Simulation summary

Calculations on an O atom (in C2H4O; bonded to C, and to Si of the surface; accepting an H bond from O) of reacted MeCHO (inserted into a surface Si-O bond) on amorphous SiO2 surface with OH at an areal density of 4.1 nm⁻² (coverage 0.69 per nm²) with PBEsol ΔSCF on r²SCAN+rVV10 geometries (remark: its lab check passed, but had no case like this; one small patch, and a learned potential made the glass; the surface is metastable, as it has a lower form; other products may be lower) yield an O 1s core-level binding energy (CLBE, from the surface's pre-adsorption vacuum level, aligned to one measured peak) of 538.43 eV and a ΔE_B(O 1s) relative to the substrate line of 0.27 eV.